1. initially bare amorphous InGaZnO4, after adsorbing 1.7 HBr per nm², 1.16 nm² cell: r2SCAN+rVV10 (remark: a rebuilt layer, which a real surface needn't reach; from a provisional projection; one patch of a glass that a learned potential made) mean ICOHP of the intact back bonds to Ga, In before the modification (surface O bonded to 1 H of the added atoms) -6.54 eV, mean ICOHP of the intact back bonds to Ga, In after the modification (surface O bonded to 1 H of the added atoms) -5.47 eV